## fluorinated monoclinic HfO2(001) with a bridging-F coverage of 7.6 nm⁻², recoil ejection of F from the surface, θ = 50° from the outward normal, φ random over open azimuths, highest atom F with 2 F-Hf surface bonds, E_R = 13.85 eV, 1.06 nm² cell, T = 0 K, one trajectory
r2SCAN molecular dynamics results
normal kinetic energy of the F atom at 6.95 fs: 4.84 eV
normal kinetic energy of the F atom at 14.51 fs: 3.78 eV
normal kinetic energy of the F atom at 22.83 fs: 3.16 eV
normal kinetic energy of the F atom at 32.76 fs: 2.57 eV
normal kinetic energy of the F atom at 43.23 fs: 2.08 eV
normal kinetic energy of the F atom at 54.14 fs: 1.83 eV

## initially clean Mo(110) with 14.3 F atoms added per nm², recoil ejection of F from the surface, 0.84 nm² slab at 0 K, outermost F with 2 bonds to substrate Mo, launched at 5.598 eV along the outward normal, single run
r2SCAN molecular dynamics results
normal kinetic energy of the F atom at 7.41 fs: 4.41 eV
normal kinetic energy of the F atom at 16.27 fs: 2.79 eV
normal kinetic energy of the F atom at 25.51 fs: 1.78 eV
normal kinetic energy of the F atom at 39.66 fs: 1.14 eV
normal kinetic energy of the F atom at 56.27 fs: 0.93 eV